First-principles data

Calculations on LaAu₃Zn₄ (P4/mmm, #123) with r2SCAN yield a La 5d orbital occupancy per atom of 2.3, a centre of gravity of the occupied La 5d states with respect to the Fermi energy of -2.61 eV, a La 4f orbital occupancy per atom of 0.2, a centre of gravity of the occupied La 4f states with respect to the Fermi energy of -1.95 eV, an Au 5d orbital occupancy per atom of 9.7 and a centre of gravity of the occupied Au 5d states with respect to the Fermi energy of -5.10 eV.

With r2SCAN+rVV10, we obtain for Cs4Sn2Te7 (C2/c) a Cs 5p orbital occupancy per atom of 6.0, an occupied Cs 5p band centre relative to the VBM of -8.06 eV, a Sn 5s orbital occupancy per atom of 1.4, an occupied Sn 5s band centre relative to the VBM of -7.47 eV, a Sn 5p orbital occupancy per atom of 2.3 and a Te 5s orbital occupancy per atom of 1.8.

Calculations on Hf₆FeAs₂ (P6̄2m, #189) with r2SCAN yield an As 4p orbital occupancy per atom of 3.7 and a centre of gravity of the occupied As 4p states with respect to the Fermi energy of -4.15 eV.

Calculations on TlNdTe₂ (R3̄m, #166) with r2SCAN+rVV10 yield a Tl 6s orbital occupancy per atom of 1.9, an occupied Tl 6s band centre relative to the VBM of -5.27 eV, a Tl 6p orbital occupancy per atom of 1.0, a Nd 5d orbital occupancy per atom of 1.9, a Te 5s orbital occupancy per atom of 1.7 and an occupied Te 5s band centre relative to the VBM of -11.05 eV.

With r2SCAN, we obtain for Ta₂NiP (P2₁/m, #11) a Ta 5d orbital occupancy per atom of 4.2, a centre of gravity of the occupied Ta 5d states with respect to the Fermi energy of -2.92 eV, a Ni 3d orbital occupancy per atom of 8.7, a centre of gravity of the occupied Ni 3d states with respect to the Fermi energy of -2.80 eV, a P 3p orbital occupancy per atom of 3.7 and a centre of gravity of the occupied P 3p states with respect to the Fermi energy of -5.59 eV.

With r2SCAN, we obtain for CrMnAl₄ (P4/mmm, #123) a Cr 3d orbital occupancy per atom of 5.3, a centre of gravity of the occupied Cr 3d states with respect to the Fermi energy of -1.98 eV, a Mn 3d orbital occupancy per atom of 5.9, a centre of gravity of the occupied Mn 3d states with respect to the Fermi energy of -2.50 eV, an Al 3p orbital occupancy per atom of 2.2 and a centre of gravity of the occupied Al 3p states with respect to the Fermi energy of -4.08 eV.

With r2SCAN+U, we obtain for Sr₂YMoO₆ (P2₁/c, #14) an Y 4d orbital occupancy per atom of 1.3, an occupied Y 4d band centre relative to the VBM of -4.01 eV, a Mo 4d orbital occupancy per atom of 3.5, an occupied Mo 4d band centre relative to the VBM of -4.97 eV, an O 2p orbital occupancy per atom of 5.0 and an occupied O 2p band centre relative to the VBM of -3.49 eV.

With r2SCAN, we obtain for SrGa3Sn (Imm2) a Sn 5p orbital occupancy per atom of 2.9 and a centre of gravity of the occupied Sn 5p states with respect to the Fermi energy of -3.30 eV.

Calculations on caesium trifluoromethoxide (P2₁/c, #14) with r2SCAN yield a Cs 5p orbital occupancy per atom of 6.0, an occupied Cs 5p band centre relative to the VBM of -5.05 eV, a C 2p orbital occupancy per atom of 1.3, an occupied C 2p band centre relative to the VBM of -6.62 eV, an O 2p orbital occupancy per atom of 4.8 and an occupied O 2p band centre relative to the VBM of -1.36 eV.

With r2SCAN, we obtain for Ba₂Ga₅Sn₃ (C2/c, #15) a Sn 5s orbital occupancy per atom of 1.4, a centre of gravity of the occupied Sn 5s states with respect to the Fermi energy of -7.56 eV, a Sn 5p orbital occupancy per atom of 2.8 and a centre of gravity of the occupied Sn 5p states with respect to the Fermi energy of -3.13 eV.

Calculations on Cs₃K₃MnCl₈ (R3̄m, #166) with r2SCAN+U+rVV10 yield a Cl 3p orbital occupancy per atom of 5.8 and an occupied Cl 3p band centre relative to the VBM of -1.52 eV.

Calculations on U₄RhGa₁₂ (Im3̄m, #229) with r2SCAN yield a Ga 4s orbital occupancy per atom of 1.0, a centre of gravity of the occupied Ga 4s states with respect to the Fermi energy of -6.26 eV, a Ga 4p orbital occupancy per atom of 1.8 and a centre of gravity of the occupied Ga 4p states with respect to the Fermi energy of -3.12 eV.

Calculations on IrCuIn4 (P4/mmm) with r2SCAN yield an In 5p orbital occupancy per atom of 2.0 and a centre of gravity of the occupied In 5p states with respect to the Fermi energy of -3.43 eV.

With r2SCAN, we obtain for Mg₄ZnGa₂ (Cmcm, #63) a Zn 3d orbital occupancy per atom of 10, a centre of gravity of the occupied Zn 3d states with respect to the Fermi energy of -7.58 eV, a Ga 4s orbital occupancy per atom of 1.6, a centre of gravity of the occupied Ga 4s states with respect to the Fermi energy of -6.21 eV, a Ga 4p orbital occupancy per atom of 3.1 and a centre of gravity of the occupied Ga 4p states with respect to the Fermi energy of -2.94 eV.

With r2SCAN, we obtain for Nb2CS MAX phase (P63/mmc) a Nb 4d orbital occupancy per atom of 4.1, a centre of gravity of the occupied Nb 4d states with respect to the Fermi energy of -4.13 eV, a C 2p orbital occupancy per atom of 3.2, a centre of gravity of the occupied C 2p states with respect to the Fermi energy of -4.98 eV, a S 3p orbital occupancy per atom of 4.6 and a centre of gravity of the occupied S 3p states with respect to the Fermi energy of -5.69 eV.

Calculations on K₂Ac₂Zr₃O₁₀ (I4/mmm, #139) with r2SCAN yield a K 3p orbital occupancy per atom of 6.0, an occupied K 3p band centre relative to the VBM of -11.72 eV, an Ac 6d orbital occupancy per atom of 1.0, an occupied Ac 6d band centre relative to the VBM of -2.42 eV, an Ac 5f orbital occupancy per atom of 0.4 and an occupied Ac 5f band centre relative to the VBM of -1.89 eV.